rutile GeO2 (P42/mnm), Tc on Ge's site, charge +1, spin 1, about C2h symmetry
functional: HSE
remark: the ground state is unsure
summed spin population Σρ(Ge): 0.06 electrons
summed spin population Σρ(O): 0.37 electrons
summed spin population Σρ(Tc): 1.57 electrons